Calculated properties

HfVO$_{4}$, (110) thin film, t$_{film}$ ≈ 7 Å, surface ∥ parent {100}_tet, Se replacing the outermost O
functional: HSE06 hybrid DFT
calculated VBM–CBM gap: 0.0 eV

Zn$_{3}$SSe$_{2}$ (space group P6$_{3}$mc)
functional: RPBE
V/N: 24 Å3/atom

HfZrTiCN$_{2}$ (space group Amm2)
functional: DFT (PBE)
average nearest-neighbor distance around Ti (CN = 6): 2.247 Å

Ru$_{3}$Ir$_{5}$ (space group Amm2)
functional: r2SCAN meta-GGA
density of states within about 0.4 eV of the Fermi energy: 0.988 states/eV per atom

Ge$_{4}$Si$_{3}$C (space group R3m)
functional: DFT-LDA
density of states within about 0.2 eV of the Fermi energy: 0.083 states/eV per atom

GaAl$_{5}$As$_{6}$ (space group P3m1), Cd$_\text{Ga}$ defect, sublattice concentration 1/4
functional: PET-OMat-S (machine-learned potential)
energy of substitution: 0.9 eV

orthorhombic silver sulfate (space group Fddd)
functional: DFT (PBE)
heat of formation: -0.9 eV per atom
expt.: formation enthalpy = -170 kcal/mol (298 K)

fcc copper
functional: DFT (PBEsol)
lattice parameter a: 3.568 Å
crystal density: 9.290 g cm⁻³
average nearest-neighbor distance: 2.523 Å
average nearest-neighbor distance around Cu (CN = 12): 2.523 Å
expt.: a = 3.615 Å (polycrystal, electropolished, commercial-purity copper M1, X-ray diffraction), density = 8940 kg/m³ (annealed)

D03 Fe$_{3}$Ni(110) slab, 7.9 Å thick layer
functional: DFT (PBE)
remark: doubtful: it includes the strain energy of another functional's geometry
surface energy σ: 2.1 J m-2

CsZrBr$_{3}$ (space group P6$_{3}$/mmc)
functional: PET-MAD-S 1.6 (machine-learned potential)
heat of formation: -1.8 eV per atom

ordered Al$_{0.5}$Ga$_{0.5}$As (space group Cm)
functional: PET-MAD-S 1.6 (machine-learned potential)
bulk modulus: 67 GPa

AgCuNiSn (space group Pmn21)
functional: SevenNet-l3i5 (machine-learned potential)
lowest Γ-point phonon frequency excluding acoustic modes (imaginary reported as negative): 58.18 cm-1

lanthanum borate, (010) thin film, thickness of about 8 Å, with substitution of the outermost O by S
functional: WC
calculated E$_{g}$ (direct): 2.033 eV

Mg$_{2}$CrMoO$_{8}$ (space group Amm2)
functional: DFT (PBEsol)
heat of formation: -2.3 eV per atom

RhBi, (10-10) film, about 7 Å thick, with Mg for the outermost Bi
functional: RPBE
calculated VBM–CBM gap: 0.0 eV

rock-salt lanthanum monoselenide(110) slab, 12.7 Å thick layer
functional: DFT (PBE)
density of states within about 0.2 eV of the Fermi energy: 0.444 states/eV per atom

SnSiC2 (space group P3m1), Bi substituting for Sn (site 3 of 3), 11.1% Bi
functional: DFT (PBE)
total magnetization of the cell: 1 μ_B
maximum local spin moment: 0.159 μ_B

HfZr$_{2}$Ti$_{2}$N$_{5}$ (space group C2/m)
functional: WC
remark: doubtful: it includes the strain energy of another functional's geometry
heat of formation: -1.9 eV per atom

NbWB4 (space group P-6m2), neutral Nb vacancy, 48-atom cell, from the pure elements
functional: r2SCAN meta-GGA
remark: doubtful: it includes the strain energy of another functional's geometry
defect formation enthalpy ΔH$_{f}$: 4.5 eV

TiGeO4 (space group P21/c), (001) surface, 9.8 Å film
functional: HSE06 hybrid DFT
calculated VBM–CBM gap: 3.7 eV

Co3Au (space group Pm-3m)
functional: DFT (PBEsol)
magnetization M: 1.3 Bohr magnetons per atom

Ti$_{3}$CrN$_{4}$ (space group Pm-3m)
functional: DFT (PBEsol)
density of states within about 0.4 eV of the Fermi energy: 0.406 states/eV per atom
spin polarisation in the vicinity of the Fermi level: 2.29 %
maximum local spin moment: 1.953 μ_B

Al5InN6 (space group P31m), (10-10) surface, 4.8 Å film
functional: DFT-LDA
conduction band minimum below the vacuum level: 4.2 eV

ordered CdS$_{0.5}$Te$_{0.5}$(11-20) slab (space group P3m1), 8.7 Å thick layer
functional: DFT (PBE)
calculated E$_{g}$ (direct): 1.610 eV

Co$_{3}$V$_{2}$Si$_{4}$ (space group P-3m1), Si$_\text{i}$ (q = 0) defect, 36 atoms per supercell
functional: r2SCAN meta-GGA
density of states within about 0.4 eV of the Fermi energy: 0.436 states/eV per atom

Zr3CN2 (space group P-3m1), neutral N interstitial, 24-atom cell
functional: DFT (PBEsol)
maximum change in position of a host atom: 0.176 Å

ordered In$_{0.5}$Al$_{0.5}$Sb(11-20) slab (space group R3m), 6.8 Å thick layer
functional: PBE0@PBE
calculated E$_{g}$ (direct): 1.515 eV

CsNa2BO3 (space group Pmmn), (100) surface, 8.8 Å film
functional: HSE06@PBE
calculated VBM–CBM gap: 3.3 eV

RuCoSi2 (space group P4/mmm), (110) surface, 6.1 Å film
functional: DFT (PBEsol)
average nearest-neighbor distance: 2.374 Å
film thickness measured between the outermost atomic centers: 4.137 Å
shortest interatomic distance d$_{min}$: 2.270 Å

stishovite (silica), (001)-oriented surface, 6.7 Å thick layer
functional: DFT (PBEsol)
surface energy σ: 3.0 J m-2
expt.: SiO2 (amorphous, fused silica): mean surface energy = 0.3 J/m² (approximate, solid-vapour)

KNa$_{4}$Ba (space group P-6m2), Ba$_\text{Na}$ (q = 0) defect (site 3 of 3), 36 atoms per supercell
functional: DFT (PBEsol)
avg. 1NN radial relaxation around the defect (+ outward, − inward): 0.154 Å
maximum change in position of a host atom: 0.167 Å

ZrPtS2Se2 (space group Pm), sheet, 2 layers
functional: MACE-MPA-0+D3(BJ) (machine-learned potential)
cleavage energy E$_{cl}$: 0.6 J m-2